Computed values

Crystal & Space group & System & Theory & Remark & IP [eV] & expt. \\
\hline
thorium germanate (ThGeO$_4$) & I4$_1$/a, #88 & (001) surface, slab thickness = 14.3 Å & DFT-HSE06 & - & 7.86 & - \\
In3GaSe4 & Cm & sheet, 2 layers & HSE06@PBE & doubtful & 6.12 & - \\
MgZn$_3$O$_4$ & Amm2, #38 & (010) surface, slab thickness = 7.9 Å & DFT-PBE & - & 5.87 & - \\
BaFe$_2$P$_2$O$_8$ & P$\bar{1}$, #2 & (100) surface, slab thickness = 12.1 Å & DFT-PBE & - & 4.58 & - \\
Y$_2$Ni$_2$BiSb & R3m, #160 & (11$\bar{2}$0) surface, slab thickness = 9.1 Å & DFT-PBE & - & 3.53 & - \\
cesium hexabromoplatinate (Cs$_2$PtBr$_6$) & - & thin (110)-oriented layer, ~8 Å thick, indexed on the ordered crystal's axes & TPSS & - & 6.46 & - \\
ZrPtS$_2$Se$_2$ & Pm, #6 & nanosheet, 2 monolayers & rev-vdW-DF2 & doubtful & 5.38 & - \\
zirconium titanate (ZrTiO$_4$) & C2/m, #12 & (100) surface, slab thickness = 6.1 Å & DFT (LDA) & - & 7.94 & - \\
tin monoxide (SnO) & Pmn2$_1$, #31 & nanosheet, 4 monolayers & r2SCAN+rVV10 & - & 5.22 & SnO (P4/nmm): ionisation energy = 4.65 eV (film, p-type, measured in air, photoelectron spectroscopy in air) \\
delafossite copper indium oxide & R$\bar{3}$m, #166 & (11$\bar{2}$0) surface, slab thickness = 8.4 Å & LDA+U & - & 5.19 & - \\
BaZn$_2$As$_2$ & Pnma, #62 & (010) surface, slab thickness = 6.3 Å & DFT (LDA) & - & 4.25 & - \\
ZnBi$_2$Te$_4$ & R$\bar{3}$m, #166 & nanosheet, 2 monolayers & DFT-PBE & - & 4.77 & - \\
cassiterite (tin dioxide) & - & (100) surface, slab thickness = 4.8 Å & PBE+D3(BJ) & - & 7.78 & SnO2 (P42/mnm): ionisation energy = 7.9 eV (valence band maximum relative to vacuum) \\
beta-silicon nitride & - & (0001) surface, slab thickness = 5.9 Å & DFT-PBE & - & 6.15 & - \\
aluminum tantalate (AlTaO$_4$) & C2/m, #12 & (100) surface, slab thickness = 17.4 Å & HSE06@PBE & - & 8.91 & - \\
indium monosulfide (InS) & P6$_3$/mmc, #194 & nanosheet, 4 monolayers & DFT (LDA) & - & 6.09 & - \\
NiTiCl$_6$ & R3, #146 & nanosheet, layer number N = 1 & DFT-PBEsol & - & 6.88 & - \\
silver gallium oxide (AgGaO$_2$) & P3m1, #156 & (11$\bar{2}$0) surface, slab thickness = 4.6 Å & DFT-PBE & - & 5.96 & - \\
InGaSeTe & P3m1 & sheet, 3 layers & PBE+D3(BJ) & doubtful & 4.91 & - \\
zircon-type hafnium silicate & - & (110) surface, slab thickness = 4.6 Å & DFT-PBEsol & - & 7.75 & - \\
Tl$_3$As$_5$O$_9$ & P31m, #157 & nanosheet, layer number N = 1 & SCAN & doubtful & 7.73 & - \\
cubic diamond (carbon) & - & (111) surface, d$_{slab}$ = 18.6 Å, hydrogen termination & DFT-PBE & - & 3.47 & - \\
HfSnS$_4$ & P2/m, #10 & nanosheet, layer number N = 1 & DFT (LDA) & - & 6.73 & - \\
BiSbSe$_3$ & R3m, #160 & nanosheet, layer number N = 1 & PBE+D3 & doubtful & 5.61 & - \\